DFT results

| Formula | Symmetry | Functional | Longitudinal wave velocity of the polycrystalline aggregate [km/s] | Aggregate shear-wave velocity VS [km/s] | Debye temperature from elastic constants [K] |
|---|---|---|---|---|---|
| ordered Hf₀.₂₅Ti₀.₂₅Zr₁.₅Pd | I4mm | GGA-PBEsol | 4.864 | 2.441 | 306.0 |